Computed values

Na3EuC3O9 [Ama2, no. 40] by r2SCAN and HSE06 → ε∞ 2.50, ε_ionic 4.85, refractive index (RI) 1.58, Δn 0.057, sub-gap reflectivity R 0.051, electronic polarizability 15.6 Å³ per formula unit
Tl2SnO3 [Pnma] by r2SCAN with spin–orbit coupling → thermoelectric power of the undoped crystal at 900 K with density-of-states scattering -694 uV/K
BaCaF2 [R-3m] by r2SCAN → vibrational free energy F_vib at T = 50 K 31 meV per atom, vibrational free energy F_vib at T = 100 K 27 meV per atom, vibrational free energy F_vib at T = 200 K 7 meV per atom, vibrational free energy F_vib at T = 298 K -23 meV per atom, vibrational free energy F_vib at T = 600 K -160 meV per atom, vibrational free energy F_vib at T = 1000 K -399 meV per atom
Ca3P3N7 [P2/c], holes by r2SCAN with spin–orbit coupling → thermoelectric power (TEP) at 900 K with doping of 1e+18 per cubic centimetre 758 uV/K, thermoelectric power (TEP) at 900 K with doping of 1e+19 per cubic centimetre 559 uV/K, thermoelectric power (TEP) at 900 K with doping of 1e+20 per cubic centimetre 361 uV/K, thermoelectric power (TEP) at 900 K with doping of 1e+21 per cubic centimetre 164 uV/K